Calculated properties

Compound & Space group & Theory & Result \\
\hline
Pd$_{6}$Ti$_{5}$Zn & Immm & r²SCAN & mean Ti Bader volume 10.6 Å³; mean Pd Bader volume 19.5 Å³; mean Zn Bader volume 12.5 Å³ \\
MgSmTl & P-62m & r²SCAN & mean Sm Bader volume 22.7 Å³; mean Mg Bader volume 9.1 Å³; mean Tl Bader volume 47.1 Å³ \\
Cr$_{3}$GeN & P-42$_{1}$m & r²SCAN & mean Cr Bader volume 10.9 Å³; mean Ge Bader volume 20.3 Å³; mean N Bader volume 10.0 Å³ \\
scheelite-type BiNaO$_{8}$W$_{2}$ & I-4 & r²SCAN & mean Na Bader volume 8.2 Å³; mean Bi Bader volume 16.4 Å³; mean W Bader volume 10.1 Å³; mean O Bader volume 14.3 Å³ \\
NpO$_{6}$Te & R-3 & r²SCAN & mean Np Bader volume 14.1 Å³; mean Te Bader volume 8.4 Å³; mean O Bader volume 14.9 Å³ \\
Si$_{2}$Y$_{3}$Zn$_{4}$ & C2/m & r²SCAN & mean Y Bader volume 16.0 Å³; mean Zn Bader volume 19.3 Å³; mean Si Bader volume 25.5 Å³ \\
Pt6In5B2 & P-62m & r²SCAN & mean Pt Bader volume 20.4 Å³; mean In Bader volume 18.1 Å³; mean B Bader volume 6.2 Å³ \\
CuF$_{2}$ & Pbca & r2SCAN+U & mean Cu Bader volume 9.3 Å³; mean F Bader volume 11.6 Å³ \\